First-principles data

* amorphous oxide of In and Ga in the atomic ratio 1:5, O atom (bonded to 3 Ga; 3.55 Å from the defect) at interstitial H (charge -1; as a hydroxyl; nearest metals Ga at 2.4 Å, Ga at 2.6 Å, Ga at 2.7 Å, Ga at 2.7 Å and Ga at 2.8 Å): DFT (r2SCAN) (remark: not checked against measurements; a learned potential made the glass; metals trap two of the electrons, and in HSE06 such forms are almost never as stable as charge +1; without the cell's charged background, about 0.2 eV higher per unit of positive charge; with the core hole its sign may differ) initial-state O 1s core-level shift (CLS) from the mean O binding energy in the defect-free film 0.33 eV, initial-state O 1s core-level binding energy shift relative to the same atom in the defect-free structure 0.03 eV
* amorphous In-Ga-Zn oxide (In:Ga:Zn = 4:1:1), O atom (neighbours Zn at 1.89 Å (which has 3 O), Ga at 1.94 Å (5 O), Zn at 2.09 Å (4 O), In at 2.17 Å (6 O); 2.84 Å from the defect) at an O vacancy holding one H (charge +1; as H on metal; the missing O was bonded to 3 In and 1 Zn; nearest metals In at 2.2 Å, In at 2.3 Å, Zn at 2.5 Å, In at 2.6 Å and Ga at 3.3 Å): DFT (r2SCAN) (remark: not checked against measurements; a learned potential made the glass; without the cell's charged background, about 0.2 eV higher per unit of positive charge; with the core hole its sign may differ) initial-state O 1s core-level shift (CLS) from the mean O binding energy in the defect-free film 0.50 eV, initial-state O 1s core-level binding energy shift relative to the same atom in the defect-free structure 0.58 eV
* amorphous oxide of In and Zn in the atomic ratio 5:1, O atom (bonded to 3 In and 1 Zn; 3.40 Å from the defect) at an O vacancy holding two H (charge +2; as one H on metal and a hydroxyl; the missing O was bonded to 3 In; nearest metals In at 1.9 Å, In at 2.2 Å, In at 2.7 Å, In at 3.1 Å and In at 3.3 Å): DFT (r2SCAN) (remark: not checked against measurements; a learned potential made the glass; without the cell's charged background, about 0.2 eV higher per unit of positive charge; with the core hole its sign may differ) initial-state O 1s core-level shift (CLS) from the mean O binding energy in the defect-free film 0.82 eV, initial-state O 1s core-level binding energy shift relative to the same atom in the defect-free structure 0.70 eV
* amorphous InGaZnO4 generated with a cooling rate of 270 K/ps, O atom (bonded to 1 In and 2 Ga; 2.81 Å from the defect) at an O vacancy with one H 2.3 Å away (charge -1; as H on metal; the missing O was bonded to 2 In and 2 Zn; the metals nearest to the vacant site are Zn at 1.6 Å, In at 1.8 Å, Zn at 1.9 Å, In at 2.3 Å and Ga at 3.4 Å): DFT (r2SCAN) (remark: not checked against measurements; a learned potential made the glass; it may ionize in a larger cell; metals trap two of the electrons, and in HSE06 such forms are almost never as stable as charge +1; without the cell's charged background, about 0.2 eV higher per unit of positive charge; with the core hole its sign may differ) initial-state O 1s core-level shift (CLS) from the mean O binding energy in the defect-free film 0.67 eV, initial-state O 1s core-level binding energy shift relative to the same atom in the defect-free structure -0.25 eV
* non-crystalline In–Ga–Zn oxide with [In]:[Ga]:[Zn] = 2:3:1, O atom (bonded to 3 In and 1 Ga; 2.87 Å from the defect) at an O vacancy (charge +2; the missing O was bonded to 1 In and 2 Ga; nearest metals Ga at 2.4 Å, In at 2.5 Å, Ga at 3.4 Å, In at 3.4 Å and Ga at 3.4 Å): DFT (r2SCAN) (remark: not checked against measurements; a learned potential made the glass; includes a lasting rearrangement of the glass; without the cell's charged background, about 0.2 eV higher per unit of positive charge; with the core hole its sign may differ) initial-state O 1s core-level shift (CLS) from the mean O binding energy in the defect-free film 0.33 eV, initial-state O 1s core-level binding energy shift relative to the same atom in the defect-free structure 0.07 eV
* non-crystalline In–Ga–Zn oxide with [In]:[Ga]:[Zn] = 3:2:1, O atom (bonded to 1 In, 1 Ga and 1 Zn; to 1 In, 1 Ga and 2 Zn without the defect; 3.30 Å from the defect) at an O vacancy with one H 2.4 Å away (charge -1; as H on metal; the missing O was bonded to 1 In, 1 Ga and 2 Zn; the metals nearest to the vacant site are In at 1.7 Å, In at 1.9 Å, Ga at 2.5 Å, In at 2.5 Å and In at 3.4 Å): DFT (r2SCAN) (remark: not checked against measurements; a learned potential made the glass; it may ionize in a larger cell; metals trap two of the electrons, and in HSE06 such forms are almost never as stable as charge +1; without the cell's charged background, about 0.2 eV higher per unit of positive charge; with the core hole its sign may differ) initial-state O 1s core-level shift (CLS) from the mean O binding energy in the defect-free film 0.12 eV, initial-state O 1s core-level binding energy shift relative to the same atom in the defect-free structure -0.42 eV
* amorphous In-Ga-Zn oxide (In:Ga:Zn = 2:1:3), O atom (bonded to 2 In and 2 Zn; 3.29 Å from the defect) at interstitial H (charge +1; as a hydroxyl; nearest metals In at 2.5 Å, In at 2.7 Å, In at 2.8 Å, Zn at 2.9 Å and Zn at 3.1 Å): DFT (r2SCAN) (remark: not checked against measurements; a learned potential made the glass; without the cell's charged background, about 0.2 eV higher per unit of positive charge; with the core hole its sign may differ) initial-state O 1s core-level shift (CLS) from the mean O binding energy in the defect-free film 0.24 eV, initial-state O 1s core-level binding energy shift relative to the same atom in the defect-free structure 0.11 eV
* non-crystalline In–Ga–Zn oxide with [In]:[Ga]:[Zn] = 1:1:2, O atom (bonded to 1 In, 1 Ga and 2 Zn; 3.06 Å from the defect) at an O vacancy (charge 0; the missing O was bonded to 2 In, 1 Ga and 1 Zn; nearest metals Ga at 1.6 Å, In at 1.9 Å, Zn at 2.3 Å, In at 2.7 Å and Ga at 3.0 Å): DFT (r2SCAN) (remark: not checked against measurements; a learned potential made the glass; includes a lasting rearrangement of the glass; with the core hole its sign may differ) initial-state O 1s core-level shift (CLS) from the mean O binding energy in the defect-free film 0.13 eV, initial-state O 1s core-level binding energy shift relative to the same atom in the defect-free structure -0.19 eV
* amorphous In-Ga oxide (In:Ga = 1:2), O atom (bonded to 1 In and 2 Ga; 2.81 Å from the defect) at an O vacancy holding one H (charge -1; as H on metal; the missing O was bonded to 3 Ga; nearest metals Ga at 1.9 Å, Ga at 2.1 Å, Ga at 2.4 Å, Ga at 2.7 Å and Ga at 3.4 Å): DFT (r2SCAN) (remark: not checked against measurements; a learned potential made the glass; it may ionize in a larger cell; metals trap two of the electrons, and in HSE06 such forms are almost never as stable as charge +1; without the cell's charged background, about 0.2 eV higher per unit of positive charge; with the core hole its sign may differ) initial-state O 1s core-level shift (CLS) from the mean O binding energy in the defect-free film 0.40 eV, initial-state O 1s core-level binding energy shift relative to the same atom in the defect-free structure 0.03 eV
* amorphous oxide of Ga and Zn in the atomic ratio 1:5, O atom (neighbours Zn at 1.79 Å (which has 3 O), Zn at 1.91 Å (4 O), Zn at 1.91 Å (4 O); 3.02 Å from the defect) at an O vacancy (charge 0; the missing O was bonded to 1 Ga and 2 Zn; nearest metals Ga at 1.5 Å, Zn at 1.5 Å, Zn at 2.2 Å, Zn at 3.2 Å and Zn at 3.6 Å): DFT (r2SCAN) (remark: not checked against measurements; a learned potential made the glass; with the core hole its sign may differ) initial-state O 1s core-level shift (CLS) from the mean O binding energy in the defect-free film -0.41 eV, initial-state O 1s core-level binding energy shift relative to the same atom in the defect-free structure 0.45 eV
* amorphous oxide of In and Ga in the atomic ratio 1:1, O atom (bonded to 2 In and 2 Ga; 3.87 Å from the defect) at an O vacancy holding one H (charge -1; as H on metal; the missing O was bonded to 3 In and 1 Ga; nearest metals Ga at 1.5 Å, In at 2.4 Å, In at 2.4 Å, In at 2.5 Å and Ga at 3.6 Å): DFT (r2SCAN) (remark: not checked against measurements; a learned potential made the glass; it may ionize in a larger cell; metals trap two of the electrons, and in HSE06 such forms are almost never as stable as charge +1; without the cell's charged background, about 0.2 eV higher per unit of positive charge; with the core hole its sign may differ) initial-state O 1s core-level shift (CLS) from the mean O binding energy in the defect-free film 0.25 eV, initial-state O 1s core-level binding energy shift relative to the same atom in the defect-free structure -0.31 eV
* non-crystalline In–Ga–Zn oxide with [In]:[Ga]:[Zn] = 1:3:2, O atom (bonded to 2 Ga and 1 Zn; 3.08 Å from the defect) at an O vacancy (charge 0; the missing O was bonded to 2 In and 2 Zn; nearest metals Zn at 1.4 Å, In at 1.8 Å, Zn at 2.3 Å, In at 3.1 Å and Zn at 3.2 Å): DFT (r2SCAN) (remark: not checked against measurements; a learned potential made the glass; with the core hole its sign may differ) initial-state O 1s core-level shift (CLS) from the mean O binding energy in the defect-free film -0.25 eV, initial-state O 1s core-level binding energy shift relative to the same atom in the defect-free structure -0.18 eV
* amorphous oxide of Ga and Zn in the atomic ratio 5:1, O atom (bonded to 2 Ga and 1 Zn; 2.77 Å from the defect) at an O vacancy holding one H (charge -1; as H on metal; the missing O was bonded to 3 Ga; nearest metals Ga at 1.5 Å, Ga at 1.5 Å, Ga at 1.8 Å, Ga at 3.3 Å and Ga at 3.5 Å): DFT (r2SCAN) (remark: not checked against measurements; a learned potential made the glass; metals trap two of the electrons; without the cell's charged background, about 0.2 eV higher per unit of positive charge; with the core hole its sign may differ) initial-state O 1s core-level shift (CLS) from the mean O binding energy in the defect-free film 0.03 eV, initial-state O 1s core-level binding energy shift relative to the same atom in the defect-free structure -0.17 eV
* amorphous oxide of In and Zn in the atomic ratio 1:2, O atom (bonded to 1 In and 3 Zn; 2.75 Å from the defect) at an O vacancy holding one H (charge -1; as H on metal; the missing O was bonded to 1 In and 3 Zn; nearest metals Zn at 1.9 Å, Zn at 2.1 Å, In at 2.3 Å, Zn at 2.4 Å and Zn at 2.8 Å): DFT (r2SCAN) (remark: not checked against measurements; a learned potential made the glass; it may ionize in a larger cell; metals trap two of the electrons, and in HSE06 such forms are almost never as stable as charge +1; without the cell's charged background, about 0.2 eV higher per unit of positive charge; with the core hole its sign may differ) initial-state O 1s core-level shift (CLS) from the mean O binding energy in the defect-free film -0.18 eV, initial-state O 1s core-level binding energy shift relative to the same atom in the defect-free structure -0.25 eV
* amorphous Ga-Zn oxide (Ga:Zn = 1:2), O atom (bonded to 1 Ga and 2 Zn; to 2 Ga and 2 Zn without the defect; 3.14 Å from the defect) at interstitial H (charge -1; as a hydroxyl; nearest metals Zn at 2.4 Å, Zn at 2.5 Å, Zn at 2.6 Å, Zn at 2.6 Å and Ga at 3.2 Å): DFT (r2SCAN) (remark: not checked against measurements; a learned potential made the glass; metals trap two of the electrons, and in HSE06 such forms are almost never as stable as charge +1; includes a lasting rearrangement of the glass; without the cell's charged background, about 0.2 eV higher per unit of positive charge; with the core hole its sign may differ) initial-state O 1s core-level shift (CLS) from the mean O binding energy in the defect-free film -0.34 eV, initial-state O 1s core-level binding energy shift relative to the same atom in the defect-free structure -0.29 eV
* amorphous In-Zn oxide (In:Zn = 1:5), O atom (bonded to 1 In and 3 Zn; 2.99 Å from the defect) at an O vacancy holding one H (charge +1; as H on metal; the missing O was bonded to 4 Zn; nearest metals Zn at 1.9 Å, Zn at 2.0 Å, Zn at 2.1 Å, Zn at 3.1 Å and Zn at 3.1 Å): DFT (r2SCAN) (remark: not checked against measurements; a learned potential made the glass; without the cell's charged background, about 0.2 eV higher per unit of positive charge; with the core hole its sign may differ) initial-state O 1s core-level shift (CLS) from the mean O binding energy in the defect-free film 0.06 eV, initial-state O 1s core-level binding energy shift relative to the same atom in the defect-free structure -0.10 eV
* non-crystalline In–Ga–Zn oxide with [In]:[Ga]:[Zn] = 3:1:2, O atom (bonded to 2 In and 2 Zn; 3.89 Å from the defect) at interstitial H (charge -1; as H on metal; nearest metals Zn at 1.6 Å, Zn at 1.8 Å, Zn at 3.0 Å, Zn at 3.6 Å and Ga at 3.7 Å): DFT (r2SCAN) (remark: not checked against measurements; a learned potential made the glass; usually not the lowest form at this charge; includes a lasting rearrangement of the glass; without the cell's charged background, about 0.2 eV higher per unit of positive charge; with the core hole its sign may differ) initial-state O 1s core-level shift (CLS) from the mean O binding energy in the defect-free film 0.26 eV, initial-state O 1s core-level binding energy shift relative to the same atom in the defect-free structure -0.08 eV
* non-crystalline In–Ga–Zn oxide with [In]:[Ga]:[Zn] = 1:2:1, O atom (bonded to 2 Ga and 1 Zn; 3.01 Å from the defect) at interstitial H (charge -1; as a hydroxyl; nearest metals Zn at 2.2 Å, Ga at 2.2 Å, In at 2.7 Å, Zn at 2.8 Å and Ga at 3.1 Å): DFT (r2SCAN) (remark: not checked against measurements; a learned potential made the glass; metals trap two of the electrons, and in HSE06 such forms are almost never as stable as charge +1; without the cell's charged background, about 0.2 eV higher per unit of positive charge; with the core hole its sign may differ) initial-state O 1s core-level shift (CLS) from the mean O binding energy in the defect-free film 0.25 eV, initial-state O 1s core-level binding energy shift relative to the same atom in the defect-free structure -0.08 eV
* amorphous In-Ga oxide (In:Ga = 2:1), O atom (bonded to 1 In and 1 Ga; to 2 In and 1 Ga without the defect; 1.51 Å from the defect) at interstitial H (charge +1; as a hydroxyl; nearest metals In at 2.3 Å, Ga at 2.4 Å, Ga at 2.7 Å, In at 3.0 Å and In at 3.2 Å): DFT (r2SCAN) (remark: not checked against measurements; a learned potential made the glass; without the cell's charged background, about 0.2 eV higher per unit of positive charge; with the core hole its sign may differ) initial-state O 1s core-level shift (CLS) from the mean O binding energy in the defect-free film -0.21 eV, initial-state O 1s core-level binding energy shift relative to the same atom in the defect-free structure 0.05 eV
* non-crystalline In–Ga–Zn oxide with [In]:[Ga]:[Zn] = 2:1:1, O atom (bonded to 3 In; 3.58 Å from the defect) at an O vacancy with one H 3.7 Å away (charge -1; as H on metal; the missing O was bonded to 1 In, 1 Ga and 1 Zn; the metals nearest to the vacant site are In at 2.2 Å, In at 2.6 Å, Ga at 3.3 Å, Zn at 3.6 Å and Ga at 3.8 Å): DFT (r2SCAN) (remark: not checked against measurements; a learned potential made the glass; it may ionize in a larger cell; metals trap two of the electrons, and in HSE06 such forms are almost never as stable as charge +1; includes a lasting rearrangement of the glass; without the cell's charged background, about 0.2 eV higher per unit of positive charge; with the core hole its sign may differ) initial-state O 1s core-level shift (CLS) from the mean O binding energy in the defect-free film -0.15 eV, initial-state O 1s core-level binding energy shift relative to the same atom in the defect-free structure 0.02 eV
* non-crystalline In–Ga–Zn oxide with [In]:[Ga]:[Zn] = 3:1:1, O atom (of a hydroxyl; neighbours Ga at 2.16 Å (which has 5 O), In at 2.20 Å (6 O), In at 2.20 Å (6 O); H at 0.969 Å; 0.97 Å from the defect) at an O vacancy holding two H (charge +2; as one H on metal and a hydroxyl; the missing O was bonded to 4 In; nearest metals In at 2.1 Å, In at 2.5 Å, In at 2.6 Å, In at 3.1 Å and In at 3.7 Å): DFT (r2SCAN) (remark: not checked against measurements; a learned potential made the glass; without the cell's charged background, about 0.2 eV higher per unit of positive charge; with the core hole its sign may differ) initial-state O 1s core-level shift (CLS) from the mean O binding energy in the defect-free film 1.09 eV, initial-state O 1s core-level binding energy shift relative to the same atom in the defect-free structure 1.02 eV
* amorphous oxide of In and Zn in the atomic ratio 2:1, O atom (bonded to 4 In; 4.00 Å from the defect) at an O vacancy holding one H (charge +1; as H on metal; the missing O was bonded to 3 In and 1 Zn; nearest metals In at 2.3 Å, In at 2.4 Å, In at 2.4 Å, Zn at 2.7 Å and In at 2.9 Å): DFT (r2SCAN) (remark: not checked against measurements; a learned potential made the glass; the structure isn't a minimum in HSE06; includes a lasting rearrangement of the glass; without the cell's charged background, about 0.2 eV higher per unit of positive charge; with the core hole its sign may differ) initial-state O 1s core-level shift (CLS) from the mean O binding energy in the defect-free film 0.15 eV, initial-state O 1s core-level binding energy shift relative to the same atom in the defect-free structure 0.01 eV
* amorphous oxide of Ga and Zn in the atomic ratio 1:1, O atom (bonded to 1 Ga and 2 Zn; to 2 Ga and 2 Zn without the defect; 1.96 Å from the defect) at an O vacancy (charge +2; the missing O was bonded to 4 Zn; nearest metals Zn at 1.8 Å, Zn at 2.1 Å, Zn at 2.4 Å, Zn at 2.5 Å and Ga at 3.0 Å): DFT (r2SCAN) (remark: not checked against measurements; a learned potential made the glass; without the cell's charged background, about 0.2 eV higher per unit of positive charge; with the core hole its sign may differ) initial-state O 1s core-level shift (CLS) from the mean O binding energy in the defect-free film -0.01 eV, initial-state O 1s core-level binding energy shift relative to the same atom in the defect-free structure 0.02 eV
* Ga2O3 in the amorphous phase, O atom (bonded to 3 Ga; 2.91 Å from the defect) at an O vacancy holding one H (charge +1; as H on metal; the missing O was bonded to 3 Ga; nearest metals Ga at 1.7 Å, Ga at 1.9 Å, Ga at 2.8 Å, Ga at 2.9 Å and Ga at 3.2 Å): DFT (r2SCAN) (remark: not checked against measurements; a learned potential made the glass; without the cell's charged background, about 0.2 eV higher per unit of positive charge; with the core hole its sign may differ) initial-state O 1s core-level shift (CLS) from the mean O binding energy in the defect-free film -0.59 eV, initial-state O 1s core-level binding energy shift relative to the same atom in the defect-free structure 0.01 eV